Compound & System & Method & Remark & Result \\
\hline
a parallel bilayer of GaSe-type AlS on H-MoTe2 sliding from AbA BccB to AbA CaaC stacking & sites lettered from the bottom, anions in capitals, strained to a common lattice & rev-vdW-DF2 & not checked against measurements; sensitive to the choice of valence shells & interlayer binding energy (in AbA BccB stacking) 19.03 meV/Å²; sliding barrier (out of AbA BccB stacking) 19.16 meV per unit cell; sliding barrier per area (out of AbA BccB stacking) 1.761 meV/Å²; sliding barrier (out of AbA CaaC stacking) 9.36 meV per unit cell; peak interlayer shear stress (out of AbA BccB stacking) 395 MPa \\
*SiHCl → *SiCl + *H over Cu(111) & - & optB88-vdW//rev-vdW-DF2 & the same calculation in rev-vdW-DF2 missed its lab check & forward activation barrier from the adsorbed reactant 0.31 eV \\
Al_6/θ-TaN(0001) with 1 ML NH occupying the next N sites & lowest in energy among the heaped or upright isomers & DFT (PBEsol) & an idealized termination & closest Al···Al contact within the cluster 2.51 angstrom; nearest-neighbour distance to surface N 1.92 angstrom; net Bader charge of the cluster 4.40 e; Σm_Hirshfeld over the cluster atoms (spin only) 0.7 Bohr magnetons; cluster/support interaction energy with the isolated cluster kept at its adsorbed geometry (positive for attraction) 9.34 eV \\
free-standing Hf₀.₅Zr₀.₅O₂ slab (parent phase: antipolar orthorhombic Pbca, orientation: (011), cation layers: 7) & pristine surface, alternating planes of hafnium and zirconium, indexed using lattice parameters 10.0, 5.2 and 5.1 Å & r²SCAN+rVV10 & not checked against measurements & interlayer spacing between cation layers 1 and 2 (numbered from the surface with the higher vacuum level) 1.628 angstrom; interlayer spacing between cation layers 2 and 3 (numbered from the surface with the higher vacuum level) 1.880 angstrom; interlayer spacing between cation layers 3 and 4 (numbered from the surface with the higher vacuum level) 1.823 angstrom; interlayer spacing between cation layers 4 and 5 (numbered from the surface with the higher vacuum level) 1.817 angstrom; interlayer spacing between cation layers 5 and 6 (numbered from the surface with the higher vacuum level) 1.874 angstrom; interlayer spacing between cation layers 6 and 7 (numbered from the surface with the higher vacuum level) 1.637 angstrom \\